With r2SCAN+rVV10, we obtain for ScGe2BiTe5 [P3m1] ((0001)-plane biaxial strain: -3%, cell clamped out of plane) (remark: doubtful: two programs disagree under rev-vdW-DF2) an average electron effective mass of 0.46 m₀.
Calculations on C14H12Cl6Si2 [P-1] with r2SCAN+D3(BJ) (remark: doubtful) yield an average electron effective mass of 2.57 m₀.
With MACE-MPA-0 (machine-learned potential), we obtain for Ca4AgO5 [I4/m] a lowest optical phonon frequency at Γ (imaginary shown as negative) of 125.3 cm⁻¹.
Calculations on Nb7Ge [Pm-3] with PET-OMat-S (machine-learned potential) yield an aggregate compressional wave velocity VP of 5.351 km/s, a transverse sound velocity vt of the polycrystalline aggregate of 2.595 km/s and a Debye temperature from elastic constants of 330.6 K.
With DFT-r2SCAN, we obtain for PbZn4S2Te3 [Cm] (constrained to the CdZn4S2Te3 lattice) a calculated E_gap of 1.64 eV.
Calculations on Fe7Ni3 [C2/m] with SevenNet-l3i5 (machine-learned potential) yield an average volume per atom of 11.7 Å^3/atom.
With DFT-r2SCAN, we obtain for hexagonal GdPdAl a magnetization M of 2.48 μ_B/atom.
With DFT-r2SCAN, we obtain for Ta5Mn [Cmmm] (-1.5% equibiaxial strain in (001)) an a-axis lattice constant of 4.550 Å, a b-axis lattice constant of 13.40 Å, a lattice constant c of 3.265 Å, a D_calc of 16.00 g cm⁻³, an average nearest-neighbor distance of 2.718 Å and a shortest bond length from Ta to its first coordination sphere of 2.639 Å.
With DFT-HSE06, we obtain for Nb2WSi3C6 [P3m1] (under uniaxial strain of -1% in the [1-100] direction) a calculated E_gap of 0.00 eV.
With DFT-PBEsol, we obtain for Co4Cu5 [I4/mmm] an electronic DOS in a window of about ±0.2 eV centered on the Fermi energy of 0.866 states/eV per atom, a spin polarization ratio near the Fermi energy of -63.38 % and a largest local spin magnetic moment μ_spin of 1.568 μB.
Calculations on tetragonal SrWO4 (under uniaxial strain of +1.5% in the [110] direction) with DFT-r2SCAN yield an average volume per atom of 14.8 Å^3/atom.
With DFT-PBEsol, we obtain for CsHg2AlTe4 [I222] (remark: doubtful) a hole eff. mass (directional harmonic avg.) of 0.882 m₀.
Calculations on C17H15NO4 [P1] (-2% biaxial strain in the (001) plane) with rVV10 (remark: doubtful) yield an average electron effective mass of 5.26 m₀.
Calculations on Ag2MgSiSeTe3 [Cm] with TASK yield a hole eff. mass (directional harmonic avg.) of 0.400 m₀.
With PET-OMat-S (machine-learned potential), we obtain for Pd2Co3Pt2Ni [I-4m2] (-1.5% equibiaxial strain in (100)) a ΔE vs. the undeformed cell of 4.492 meV atom⁻¹ and an average of the two in-plane principal stresses (tension taken as positive) of -3.732 GPa.
Calculations on L10 AuCu [P4/mmm] (under uniaxial strain of +0.8% in the [110] direction) with HSEsol yield a calculated E_gap of 0.00 eV.
Calculations on LaPd5 [F-43m] (constrained to the LaCu5 lattice) with vdW-DF-cx yield a calculated E_gap of 0.00 eV.
With PET-OMat-S (machine-learned potential), we obtain for D022-MgAl3 a shear modulus (VRH average) of 30.32 GPa, a polycrystalline Young's modulus (Hill) of 78.17 GPa, an elastic tensor component C11 of 97.28 GPa, an elastic tensor component C12 of 42.87 GPa, an elastic tensor component C13 of 43.65 GPa and an elastic tensor component C33 of 101.5 GPa.
In the lab, Kr (solid, Fm-3m) at ambient pressure shows a refractive index of 1.346 (at 546.1 nm, solid at the triple point). Calculations on Kr [Fm-3m] (at 6 GPa) with rVV10 yield a lowest photon energy hν with α ≥ 10 μm⁻¹ of 8.193 eV, a reflectance at 589 nm of 6.971 %, a real part of the complex refractive index at 589 nm of 1.718, an extinction coefficient at 589 nm of 0.000, a real part of the complex refractive index at 193 nm of 1.937 and an extinction coefficient at 193 nm of 0.000.
Calculations on Sc6AlN7 [I4/mmm] (at p = 4.5 GPa) with DFT-HSE06 yield a calculated E_gap of 0.94 eV.
With bond-order (force field), we obtain for CdTe [P42/mnm] (sheared by +1.12% between the [001] and [110] axes) a ΔE vs. the undeformed cell of 0.164 meV atom⁻¹ and a shear stress τ of 0.124 GPa.
With DFT (LDA), we obtain for TiMnPdCd [Pmmm] (+1.5% equibiaxial strain in (010)) (remark: doubtful) a magnetization M of 0.28 μ_B/atom.
With PBEsol+DMFT, we obtain for CrFe3Te4 [P-43m] a max. long-lived d moment (PM state) of 2.147 μB and a max. d-shell μ_inst of 2.576 μB.
With r2SCAN+SOC, we obtain for LiZr4In [Cmmm] a ΔEf of -0.12 eV atom⁻¹.
With DFT-HSE06, we obtain for Nb6AgAu3 [Amm2] a ΔEf of -0.12 eV atom⁻¹.
With DFT-PBEsol, we obtain for Co6BGe2 [P-62m] an a-axis lattice constant of 6.330 Å, a lattice constant c of 2.710 Å, a D_calc of 9.000 g cm⁻³ and an average nearest-neighbor distance of 2.234 Å.
Calculations on C4H6N4O3S2 [P-1] with rev-vdW-DF2 yield a calculated E_gap of 3.26 eV.
With MS1, we obtain for Zr2BN [Cmcm] a ΔEf of -1.27 eV atom⁻¹.
Calculations on Pb4MgS3Se2 [I4mm] with DFT-HSE06 (remark: doubtful: the cell's symmetry or starting geometry may have kept it from a lower structure) yield an average nearest-neighbor distance of 2.753 Å.
With DFT-r2SCAN, we obtain for La2VNiO6 [R-3] (+0.5% biaxial strain in the (0001) plane) (remark: not the ground state) a magnetization M of 0.30 μ_B/atom.
With vdW-DF2, we obtain for Ni8AuInSn2 [P3m1] (at 4 GPa) an average volume per atom of 14.8 Å^3/atom.
With DFT (LDA), we obtain for C5H8O3 [C2/c] a calculated E_gap of 6.03 eV.